Compound; Symmetry; Method; Remark; Enthalpy of mixing ΔH_mix from the Immm end members Sr3Cu2O5 and Sr3Zn2O5 [meV atom⁻¹]
Sr3ZnCuO5; Imm2; MACE-MPA-0 (machine-learned potential); doubtful: the cell and its end members may not have kept one structure; -0.416